crystal; space group; system; functional; remark; result; measured
L21 AlCu₂Sc; -; -; DFT-LDA; -; K_0 129 GPa; -
AgCuSn₃; P3m1, #156; -; SevenNet-l3i5 (machine-learned potential); -; lowest optical phonon frequency at Γ (imaginary shown as negative) 44.95 cm-1; -
HfPdSi; F-43m, #216; -; PET-OMAD-S (machine-learned potential); -; K_0 169 GPa; -
gallium arsenide; -; -; RPBE; -; computed E_g 0.54 eV; band gap = 1.4 eV (zincblende)
rock-salt NaBr; Fm-3m; +1% biaxial strain in the (111) plane; HSE06@PBE; -; computed E_g 5.22 eV; unstrained NaBr (NaCl structure, Fm-3m): band gap = 7.5 eV (approximate value)
BiMgTl; P4/nmm, #129; -; SevenNet-0 (machine-learned potential); doubtful: it relaxed to a cell whose proportions differ from the given one's by over 8%; average volume per atom 32.3 A^3/atom; -
NWZr; P3m1, #156; -; GGA-PBEsol; -; "C13 178.8 GPa; C33 439.6 GPa; C44 109.4 GPa; isotropically averaged Drude plasma energy 4.984 eV; ω_p (basal plane) 4.799 eV; Drude ħω_p (c-axis component) 5.334 eV"; -
GaN₃Sc₂; I4/mmm, #139; -; PET-OMAD-S (machine-learned potential); without LO-TO splitting; highest phonon wavenumber at q = 0 (without LO–TO splitting) 666 cm-1; -
zinc selenide; -; -; GGA-PBEsol; -; computed E_g 1.23 eV; band gap = 2.67 eV (zincblende)
Rb2NaInF6; Fm-3m; on the lattice of Cs2NaInF6; r²SCAN; -; computed E_g 6.19 eV; -
CGe₂; I4₁/amd, #141; -; PET-OMAD-S (machine-learned potential); -; "VRH shear modulus G 62.15 GPa; aggregate Young's modulus Y (VRH) 158.8 GPa; C11 186.8 GPa; C12 74.36 GPa; C13 88.54 GPa; C33 195.9 GPa"; -
CNNb₂Si₂; P4mm, #99; -; PET-MAD-S 1.6 (machine-learned potential); -; average volume per atom 11.6 A^3/atom; -
rhombohedral BTO; -; -1.5% [0001] uniaxial strain; GGA-PBEsol; doubtful; CBM effective mass 0.83 m_e; unstrained BaTiO3 (phase not stated): electron mass = 10 m_e (smallest effective mass, slightly oxygen-deficient)
D022 titanium trialuminide; -; at 1.5 GPa; GGA-PBEsol; -; volumetric change -1.300 %; -
zinc-blende aluminum phosphide; F-43m, #216; -; HSE; -; computed E_g 2.36 eV; band gap = 2.43 eV (zinc blende, 298 K)
half-Heusler lithium zinc arsenide; -; -; r²SCANh; -; computed E_g 1.82 eV; band gap = 1.51 eV
AlCNTa; P3m1, #156; -; GGA-PBEsol; -; "ρ × λ (directional average) 18.34 10⁻¹⁶ Ω m²; ρλ perpendicular to the c-axis 15.56 10⁻¹⁶ Ω m²; ρλ along the c-axis 28.55 10⁻¹⁶ Ω m²; ν_VRH 0.324; polycrystalline longitudinal elastic wave velocity v_l 6.257 km s⁻¹; isotropic aggregate V_S 3.194 km s⁻¹"; -
aluminum nitride; -; -; HSE; -; computed E_g (direct) 5.540 eV; band gap = 6.2 eV (adamantine, 300 K)
ordered Ga₀.₅Al₀.₅N; P4/mmm, #123; -; GGA-PBEsol; -; "VRH shear modulus G 185.9 GPa; aggregate Young's modulus Y (VRH) 446.7 GPa; C11 547.5 GPa; C12 28.87 GPa; C13 172.2 GPa"; -
CMoTi; P3m1, #156; -; GGA-PBEsol; -; lowest optical phonon frequency at Γ (imaginary shown as negative) 179.4 cm-1; -
calcite-type cadmium carbonate; -; -; r²SCAN; -; CBM effective mass 0.58 m_e; -
ordered In₀.₅Ga₀.₅N; P-4m2, #115; +2.4% [001] uniaxial strain; GGA-PBEsol; -; θ_D from the mean sound velocity 465.9 K; -
defect chalcopyrite zinc gallium telluride; -; -; PET-OMAD-S (machine-learned potential); -; "C44 27.83 GPa; ν_VRH 0.240; polycrystalline longitudinal elastic wave velocity v_l 3.241 km s⁻¹; isotropic aggregate V_S 1.895 km s⁻¹; θ_D from the mean sound velocity 202.4 K"; -
Nb₂Ta; I4/mmm, #139; constrained to the TaMo₂ lattice; GGA-PBEsol; -; θ_D from the mean sound velocity 286.2 K; -